First-principles data

With r2SCAN meta-GGA, we obtain for Hf substituting for Zr in ZrTiAu6 in C2/m (1 in 4) an energy of substitution of 0.16 eV. Calculations on Au_Zn in B2 YbZn (1 in 16) with PET-OMat-S (machine-learned potential) yield an energy of substitution of -1.08 eV. Calculations on Pt_Pb in PbO₂ in Pnma (1 in 8) with rVV10 (remark: doubtful: it includes the strain energy of another functional's geometry) yield an energy of substitution of 1.06 eV. With r2SCAN meta-GGA, we obtain for Sn_Ga (site 5 of 6) in In₂Ga₆P₇As in R3m (1 in 18) an energy of substitution of 1.86 eV. Calculations on Ga_Sn (site 2 of 2) in Sn₃Si₅ in P-4m2 (1 in 12) with GGA-PBEsol yield an energy of substitution of -0.05 eV. With PET-MAD-S 1.6 (machine-learned potential), we obtain for Zr_Sc (site 1 of 3) in MgSc₃Pt₂ in Pmc2₁ (1 in 12) an energy of substitution of 0.38 eV. Calculations on C_Ge (site 2 of 7) in Sn₂Si₅Ge₇ in P1 (1 in 14) with HSE06 hybrid DFT yield an energy of substitution of 1.49 eV. Calculations on Zn substituting for Pt in Pt2NiGa in P4/mmm (1 in 16) with r2SCAN meta-GGA yield an energy of substitution of -0.17 eV. With PET-OMat-S (machine-learned potential), we obtain for Cl_S in Hf₃SSe₃Te₂ in P3m1 (1 in 4) (remark: doubtful: it includes the strain energy of another functional's geometry) an energy of substitution of -0.06 eV. With r2SCAN+D4, we obtain for C_N (site 2 of 5) in CsSrN₉ in C2/c (1 in 36) (remark: doubtful: it includes the strain energy of another functional's geometry) an energy of substitution of 2.58 eV. Calculations on Se_V in zircon ScVO₄ (1 in 6) with HSE06 hybrid DFT (remark: doubtful: it includes the strain energy of another functional's geometry) yield an energy of substitution of 8.48 eV. Calculations on Ge_In in YSc₃In₂N₆ in P-3m1 (1 in 8) with GGA-PBEsol yield an energy of substitution of 0.85 eV. Calculations on Sn_Al in Mo₃Al₂C in P4₁32 (1 in 16) with r2SCAN meta-GGA yield an energy of substitution of 1.41 eV. Calculations on Pd_Pt in PtAg₂Cu₃ in Cm (1 in 9) with BEEF-vdW (remark: doubtful: it includes the strain energy of another functional's geometry) yield an energy of substitution of 0.08 eV. With HSE06 hybrid DFT, we obtain for Bi_As in chalcopyrite ZnGeAs₂ (1 in 16) (remark: doubtful: it includes the strain energy of another functional's geometry) an energy of substitution of 1.06 eV. Calculations on Cd_Al in MgAg₆Al in P4/mmm (1 in 4) with r2SCAN+rVV10 yield an energy of substitution of -0.06 eV. With r2SCAN+rVV10, we obtain for Cl_Te in Cd₂SeTe in P3m1 (1 in 9) an energy of substitution of -0.02 eV. Calculations on Br_I (site 2 of 2) in Rb₂InBiI₆ in R3 (1 in 24) with GGA-PBEsol yield an energy of substitution of -0.35 eV. Calculations on Ga substituting for Cd (next to 3 S and 1 Se) in Cd6S4SeTe in P1 (1 in 24) with r2SCAN+D4 yield an energy of substitution of 1.07 eV. Calculations on Ge substituting for Bi (site 2 of 4) in SrLa2Bi9 in P4/mmm (1 in 18) with r2SCAN+SOC (remark: doubtful: it includes the strain energy of another functional's geometry) yield an energy of substitution of 0.54 eV. Calculations on Bi_In in zincblende InP in F-43m (1 in 16) with HSE06 hybrid DFT (remark: doubtful: it includes the strain energy of another functional's geometry) yield an energy of substitution of 2.07 eV. Calculations on F_O (site 4 of 8) in Ca₃LaTi₄O₁₂ in Pm (1 in 24) with SevenNet-l3i5 (machine-learned potential) yield an energy of substitution of 0.13 eV. Calculations on Sn_Bi in Cs₄Au₂AsBi in Amm2 (1 in 4) with r2SCAN+D3(BJ)-ATM (remark: doubtful: it includes the strain energy of another functional's geometry) yield an energy of substitution of 0.83 eV. Calculations on Bi_Hg in CdHg₃Se₃Te in R3m (1 in 12) with r2SCAN meta-GGA (remark: doubtful) yield an energy of substitution of 0.76 eV. With r2SCAN meta-GGA, we obtain for Ti_Ag in AgAlS₂ in P3m1 (1 in 9) an energy of substitution of 0.22 eV. Calculations on Sr substituting for Na in KNa2Au3As2 in R-3m (1 in 8) with DFT-LDA (remark: doubtful: it includes the strain energy of another functional's geometry) yield an energy of substitution of -1.06 eV. With r2SCAN+rVV10, we obtain for Cl_Te (6-fold site) in GeAs₂Te₄ in R-3m (1 in 16) an energy of substitution of -0.38 eV. With HSE06 hybrid DFT, we obtain for Hg_Zn in Pt₅PdZn₂ in Pbam (1 in 8) (remark: doubtful: it includes the strain energy of another functional's geometry) an energy of substitution of 1.52 eV. Calculations on Cu_Co in CoIn₅ in I4/mcm (1 in 4) with HSE06 hybrid DFT (remark: doubtful) yield an energy of substitution of -0.77 eV. Calculations on Mg_Ti in TiRhAs in P31m (1 in 9) with r2SCAN meta-GGA yield an energy of substitution of 1.05 eV. Calculations on N_O (site 1 of 6) in CdHg₂SeO₆ in P-1 (1 in 24) with HSE06 hybrid DFT yield an energy of substitution of 4.65 eV. With SevenNet-l3i5 (machine-learned potential), we obtain for Ge_Ni in delta-Al₃Ni₂ (1 in 12) an energy of substitution of 2.06 eV.